DFT results

Compound & Case & Method & Remark & Result \\
\hline
reaction of adsorbed SiH$_4$ with adsorbed Cl to give adsorbed SiH$_3$ and adsorbed HCl on Ir(111) pre-covered with 7.8 Cl atoms per nm² & cell cross-section 1.03 nm^2 & harmonic transition-state theory on rev-vdW-DF2 & this method missed its lab check on clean surfaces' barriers; a pose with a barely broken bond is lower; an adsorbed state may be short-lived; only a state on top of the layer, and a chemisorbed one may have been missed; it may split as it lands; the search may have missed a lower arrangement of the layer; only an estimate, as no saddle converged & log10 of the forward rate constant in s⁻¹ (200 °C, per site at unit coverages) 13.0; log10 of the forward rate constant in s⁻¹ (300 °C, per site at unit coverages) 13.1; log10 of the forward rate constant in s⁻¹ (400 °C, per site at unit coverages) 13.1 \\
reaction Ru(C2H5)Cp(CO)2* + O* → Ru(cyclo[CCHCHCHCH])(C2H5)(CO)2* + OH* on Ru(10-15) precovered with 5.9 O per nm² & cell cross-section 1.69 nm^2 & harmonic transition-state theory on rev-vdW-DF2 & this method missed its lab check on clean surfaces' barriers; the layer rearranges into a higher form than its reference, and a lower one may exist; the barrier may be far too high, as the path may not begin at the reactant's lowest pose; the search may have missed a lower arrangement of the layer; may be too fast, as any rise to the separated fragments isn't counted & log10 of the forward rate constant in s⁻¹ (200 °C, per site at unit coverages) -6.0; log10 of the forward rate constant in s⁻¹ (300 °C, per site at unit coverages) -2.5; log10 of the forward rate constant in s⁻¹ (400 °C, per site at unit coverages) 0.0 \\
reaction Rh(C2H4)2(Cp)* → Rh(C2H4)(Cp)* + C2H4* on Rh(100) & - & harmonic transition-state theory on optB88-vdW//rev-vdW-DF2 & the same calculation in rev-vdW-DF2 missed its lab check on barriers; an adsorbate's ring lies on the surface, and has nearly left its metal; an earlier saddle may be higher & log10 of the forward rate constant in s⁻¹ (200 °C) 12.9; log10 of the forward rate constant in s⁻¹ (300 °C) 12.8; log10 of the forward rate constant in s⁻¹ (400 °C) 12.8 \\
reaction MoO(PhEt)* → MoO* + PhEt* on Mo(110) & PhEt: ethylbenzene & harmonic transition-state theory on rev-vdW-DF2 & this method missed its lab check on barriers; an adsorbate's ring lies on the surface, and has nearly left its metal; the saddle has no imaginary mode on a rigid slab & log10 of the forward rate constant in s⁻¹ (200 °C) 5.7; log10 of the forward rate constant in s⁻¹ (300 °C) 6.9; log10 of the forward rate constant in s⁻¹ (400 °C) 7.8 \\
the reaction CH3CH2CH2CH3* → CH3CH2CH2CH2* + H* on Al/Ru-terminated RuAl(110) & - & harmonic transition-state theory on RPBE//rev-vdW-DF2 & the reactant is unbound in this method, so this means little & log10 of the forward rate constant in s⁻¹ (200 °C) 4.7; log10 of the forward rate constant in s⁻¹ (300 °C) 6.0; log10 of the forward rate constant in s⁻¹ (400 °C) 7.0 \\
reaction Cu(P(CH3)3)(Cp)* → Cu(cyclo[CCHCHCHCH])(P(CH3)3)* + H* on Al/Cu-terminated θ-CuAl2(101) & - & harmonic transition-state theory on RPBE//rev-vdW-DF2 & a bond is so stretched that an adsorbate may be little more than its pieces & log10 of the forward rate constant in s⁻¹ (200 °C) 1.8; log10 of the forward rate constant in s⁻¹ (300 °C) 3.8; log10 of the forward rate constant in s⁻¹ (400 °C) 5.2 \\